DFT results

## Au8Ga2Si (#12)
DFT-r2SCAN results
volume-normalized absorption cross section of a small nanosphere in water (400–700 nm): 14 μm²/μm³
volume-normalized absorption cross section of a small nanosphere in water (700–1350 nm): 2.8 μm²/μm³

## Y2Rh4IrB4 (Fmmm)
DFT-r2SCAN results
volume-normalized absorption cross section of a small nanosphere in water (400–700 nm): 16 μm²/μm³
volume-normalized absorption cross section of a small nanosphere in water (700–1350 nm): 4.3 μm²/μm³

## Ti2Ga2Al (P4/m)
DFT-r2SCAN results
volume-normalized absorption cross section of a small nanosphere in water (400–700 nm): 13 μm²/μm³
volume-normalized absorption cross section of a small nanosphere in water (700–1350 nm): 5.3 μm²/μm³

## Mg2Ir3Si (#65)
DFT-r2SCAN results
volume-normalized absorption cross section of a small nanosphere in water (400–700 nm): 16 μm²/μm³
volume-normalized absorption cross section of a small nanosphere in water (700–1350 nm): 8.1 μm²/μm³

## HfCu (P4/nmm)
DFT-r2SCAN results
volume-normalized absorption cross section of a small nanosphere in water (400–700 nm): 10 μm²/μm³
volume-normalized absorption cross section of a small nanosphere in water (700–1350 nm): 5.7 μm²/μm³

## MgNi3Si2 (#194)
DFT-r2SCAN results
volume-normalized absorption cross section of a small nanosphere in water (400–700 nm): 20 μm²/μm³
volume-normalized absorption cross section of a small nanosphere in water (700–1350 nm): 6.1 μm²/μm³

## Sc3Zr3CuTe2 (#189)
DFT-r2SCAN results
volume-normalized absorption cross section of a small nanosphere in water (400–700 nm): 16 μm²/μm³
volume-normalized absorption cross section of a small nanosphere in water (700–1350 nm): 5.9 μm²/μm³

## Ag2In8Ga (#12)
DFT-r2SCAN results
volume-normalized absorption cross section of a small nanosphere in water (400–700 nm): 6.1 μm²/μm³
volume-normalized absorption cross section of a small nanosphere in water (700–1350 nm): 1.4 μm²/μm³

## SrPt6Ga4 (#187)
DFT-r2SCAN results
volume-normalized absorption cross section of a small nanosphere in water (400–700 nm): 16 μm²/μm³
volume-normalized absorption cross section of a small nanosphere in water (700–1350 nm): 5.4 μm²/μm³

## Hf2RuAu6 (#12)
DFT-r2SCAN results
volume-normalized absorption cross section of a small nanosphere in water (400–700 nm): 12 μm²/μm³
volume-normalized absorption cross section of a small nanosphere in water (700–1350 nm): 4.7 μm²/μm³

## HfTaMnFe (F-43m)
DFT-r2SCAN results
volume-normalized absorption cross section of a small nanosphere in water (400–700 nm): 7.4 μm²/μm³
volume-normalized absorption cross section of a small nanosphere in water (700–1350 nm): 3.3 μm²/μm³

## Nb12Bi3Sb (Pmmm)
DFT-r2SCAN results
volume-normalized absorption cross section of a small nanosphere in water (400–700 nm): 9.8 μm²/μm³
volume-normalized absorption cross section of a small nanosphere in water (700–1350 nm): 3.6 μm²/μm³

## Ta7Nb5 (#65)
DFT-r2SCAN results
volume-normalized absorption cross section of a small nanosphere in water (400–700 nm): 16 μm²/μm³
volume-normalized absorption cross section of a small nanosphere in water (700–1350 nm): 4.1 μm²/μm³

## Ge2TeSe (#6)
r²SCAN+rVV10 results
volume-normalized absorption cross section of a small nanosphere in water (400–700 nm): 10 μm²/μm³
volume-normalized absorption cross section of a small nanosphere in water (700–1350 nm): 1.7 μm²/μm³

## Ni3Te2 (P21/m)
DFT-r2SCAN results
volume-normalized absorption cross section of a small nanosphere in water (400–700 nm): 25 μm²/μm³
volume-normalized absorption cross section of a small nanosphere in water (700–1350 nm): 6.4 μm²/μm³

## Ba2Pt6SiAs (R-3m)
DFT-r2SCAN results
volume-normalized absorption cross section of a small nanosphere in water (400–700 nm): 16 μm²/μm³
volume-normalized absorption cross section of a small nanosphere in water (700–1350 nm): 6.6 μm²/μm³

## HfZn3 (#63)
DFT-r2SCAN results
volume-normalized absorption cross section of a small nanosphere in water (400–700 nm): 15 μm²/μm³
volume-normalized absorption cross section of a small nanosphere in water (700–1350 nm): 5.4 μm²/μm³

## Pd5Pt2Cu (Immm)
DFT-r2SCAN results
volume-normalized absorption cross section of a small nanosphere in water (400–700 nm): 14 μm²/μm³
volume-normalized absorption cross section of a small nanosphere in water (700–1350 nm): 2.3 μm²/μm³

## ThNi2Zn (#166)
DFT-r2SCAN results
volume-normalized absorption cross section of a small nanosphere in water (400–700 nm): 17 μm²/μm³
volume-normalized absorption cross section of a small nanosphere in water (700–1350 nm): 4.6 μm²/μm³

## TiTa2Ir3 (#65)
DFT-r2SCAN results
volume-normalized absorption cross section of a small nanosphere in water (400–700 nm): 7.8 μm²/μm³
volume-normalized absorption cross section of a small nanosphere in water (700–1350 nm): 7.1 μm²/μm³

## MgPtAu2 (P4/mmm)
DFT-r2SCAN results
volume-normalized absorption cross section of a small nanosphere in water (400–700 nm): 18 μm²/μm³
volume-normalized absorption cross section of a small nanosphere in water (700–1350 nm): 4.0 μm²/μm³

## Ba2RhAg (#11)
DFT-r2SCAN results
volume-normalized absorption cross section of a small nanosphere in water (400–700 nm): 17 μm²/μm³
volume-normalized absorption cross section of a small nanosphere in water (700–1350 nm): 5.9 μm²/μm³

## MoRhP2 (#194)
DFT-r2SCAN results
volume-normalized absorption cross section of a small nanosphere in water (400–700 nm): 11 μm²/μm³
volume-normalized absorption cross section of a small nanosphere in water (700–1350 nm): 3.8 μm²/μm³

## CaCrAs2 (#166)
DFT-r2SCAN results
volume-normalized absorption cross section of a small nanosphere in water (400–700 nm): 14 μm²/μm³
volume-normalized absorption cross section of a small nanosphere in water (700–1350 nm): 11 μm²/μm³

## Y2RhIr (#123)
DFT-r2SCAN results
volume-normalized absorption cross section of a small nanosphere in water (400–700 nm): 25 μm²/μm³
volume-normalized absorption cross section of a small nanosphere in water (700–1350 nm): 4.6 μm²/μm³

## Sr2CdZn4Sn3 (#115)
DFT-r2SCAN results
volume-normalized absorption cross section of a small nanosphere in water (400–700 nm): 11 μm²/μm³
volume-normalized absorption cross section of a small nanosphere in water (700–1350 nm): 6.3 μm²/μm³

## LaPd2Sn2 (#12)
DFT-r2SCAN results
volume-normalized absorption cross section of a small nanosphere in water (400–700 nm): 23 μm²/μm³
volume-normalized absorption cross section of a small nanosphere in water (700–1350 nm): 7.6 μm²/μm³

## CaRh2Al9 (#191)
DFT-r2SCAN results
volume-normalized absorption cross section of a small nanosphere in water (400–700 nm): 8.6 μm²/μm³
volume-normalized absorption cross section of a small nanosphere in water (700–1350 nm): 3.6 μm²/μm³

## Sr3Pt7Cu2 (#166)
DFT-r2SCAN results
volume-normalized absorption cross section of a small nanosphere in water (400–700 nm): 18 μm²/μm³
volume-normalized absorption cross section of a small nanosphere in water (700–1350 nm): 3.7 μm²/μm³

## La2MgIn (#123)
DFT-r2SCAN results
volume-normalized absorption cross section of a small nanosphere in water (400–700 nm): 18 μm²/μm³
volume-normalized absorption cross section of a small nanosphere in water (700–1350 nm): 4.4 μm²/μm³

## Ca2AgZn2P3 (#194)
DFT-r2SCAN results
volume-normalized absorption cross section of a small nanosphere in water (400–700 nm): 4.1 μm²/μm³
volume-normalized absorption cross section of a small nanosphere in water (700–1350 nm): 0.43 μm²/μm³

## RhPd2PtSn2 (#26)
DFT-r2SCAN results
volume-normalized absorption cross section of a small nanosphere in water (400–700 nm): 18 μm²/μm³
volume-normalized absorption cross section of a small nanosphere in water (700–1350 nm): 4.2 μm²/μm³